DFT results

According to HSE06, V_O–Se complex near the a-Al2O3/a-InGaZnO4 interface (0.2 Å into the a-InGaZnO4 from interface 1) (remark: one site in one model; the passivant doesn't stay bonded at the defect; its depth differs with its charge; this method missed its lab check) has an isotropic Se-77 hyperfine coupling of the atom with the most spin (charge state +5) of -24.0 MHz.